{"compound": "NiGaO3", "space_group": "P63/mmc", "method": "MACE-MPA-0 (machine-learned potential)", "second-order elastic constant C44 [GPa]": 45.45, "Hill-averaged Poisson ratio": 0.384, "isotropic aggregate VP [km s⁻¹]": 6.259, "S-wave velocity of the polycrystalline material [km s⁻¹]": 2.713, "Debye temperature (elastic) [K]": 416.4}